Computed values

Task: estimate the DFT (PBEsol) result for ordered PbSe₀.₅Te₀.₅ (R3̄m) (0.5 GPa).
Answer: dilatation ΔV/V -0.992 %

Q: What does DFT (PBE) give for Pt2Al3 (P-3m1) (at 4 GPa)?
A: The dilatation ΔV/V is -2.438 %.

Task: estimate the r2SCAN meta-GGA result for Hg₄Sn₂S₅Te (P3m1) (1 GPa).
Answer: dilatation ΔV/V -1.452 %

Task: estimate the PBE+D3(BJ) result for the molybdenum rhenium sulfide MoReS₄ (P6̄m2) (0.5 GPa).
Answer: dilatation ΔV/V -0.963 %

Q: What does DFT (PBE) give for PtAu3Bi2Sn2 (P3m1) (at 0.5 GPa)?
A: The dilatation ΔV/V is -0.624 %.

Q: What does DFT (PBE) give for the lanthanum bismuth scandium oxide LaBiSc₂O₆ (P3m1) (7.5 GPa)?
A: The dilatation ΔV/V is -6.043 %.

Q: What does r2SCAN+D3(BJ) give for PtSTe (P3m1) (1.5 GPa)?
A: The dilatation ΔV/V is -2.619 %.

Task: estimate the DFT (PBEsol) result for InGa4As5 (R3m) (at 8 GPa).
Answer: dilatation ΔV/V -9.342 %

Q: What does PBE+D3(BJ) give for NbWS₂Se₂ (P6̄m2) (1.5 GPa)?
A: The dilatation ΔV/V is -2.639 %.

Q: What does r2SCAN meta-GGA give for ordered W₀.₅Mo₀.₅Al₅ (P312) (16 GPa)?
A: The dilatation ΔV/V is -9.168 %.

Task: estimate the r2SCAN meta-GGA result for Ta6NbC7 (R-3m) (at 12 GPa).
Answer: dilatation ΔV/V -3.299 %

Task: estimate the PBE+D3(BJ) result for HfSn3S7Se (P3m1) (at 3 GPa).
Answer: dilatation ΔV/V -7.113 %

Q: What does DFT (PBEsol) give for SnSi₅C₆ (P3m1) (3 GPa)?
A: The dilatation ΔV/V is -1.434 %.

Task: estimate the DFT (PBE) result for the europium palladium germanide EuPd₂Ge₂ (P4/nmm) (4 GPa).
Answer: dilatation ΔV/V -3.816 %

Q: What does DFT (PBE) give for ordered Sc₀.₈Al₀.₂N (I4/mmm) (5 GPa)?
A: The dilatation ΔV/V is -2.339 %.

Task: estimate the rev-vdW-DF2 result for ReSSe (P6₃mc) (3 GPa).
Answer: dilatation ΔV/V -5.051 %

Q: What does DFT (PBEsol) give for Li2RhScO4 (P-3m1) (at 7.5 GPa)?
A: The dilatation ΔV/V is -5.042 %.

Q: What does DFT (PBEsol) give for In₂Al₃NP₄ (R3m) (2 GPa)?
A: The dilatation ΔV/V is -2.273 %.

Q: What does DFT (PBE) give for copper indium oxide (CuInO₂) (P4mm) (16 GPa)?
A: The dilatation ΔV/V is -16.26 %.

Q: What does DFT (PBE) give for Sm2TiAlO6 (P4/mmm) (at 3 GPa)?
A: The dilatation ΔV/V is -1.593 %.

Task: estimate the r2SCAN meta-GGA result for the lead zirconium tantalum oxide Pb₂ZrTaO₆ (P4/mmm) (8 GPa).
Answer: dilatation ΔV/V -3.884 %

Task: estimate the DFT-LDA result for TiSi₅N₈ (I4̄) (3 GPa).
Answer: dilatation ΔV/V -1.172 %

Q: What does DFT (PBE) give for intermetallic Ba₃Mg₂Bi₃ (P4̄m2) (3 GPa)?
A: The dilatation ΔV/V is -11.84 %.

Q: What does DFT (PBE) give for CdHgSeTe (R3m) (2 GPa)?
A: The dilatation ΔV/V is -4.540 %.